{"compound": "substitutional Mo on Sc sites at the Σ5 (210)[001] STGB in L1₂ Al₃Sc", "system": "2.68 solute atoms per nm²", "method": "DFT-r2SCAN", "smallest distance between an molybdenum atom and any aluminum atom [angstrom]": 2.65, "GB expansion along the plane normal, referenced to the clean GB [angstrom]": -0.02}